Calculated properties

Compound & Symmetry & System & Method & Remark & Equilibrium activation energy of diffusion by Si vacancies, from its most stable site (Ni-rich) [eV] & Equilibrium activation energy of diffusion by Si vacancies, from its most stable site (Si-rich) [eV] \\
\hline
NiSi & Pnma & dissolved Ca, rich limits set by the pure elements or spontaneous vacancies, ignoring other compounds & RPBE on r2SCAN geometries & the same calculation in r2SCAN missed its lab check; this route is in doubt & 1.30 & 2.22 \\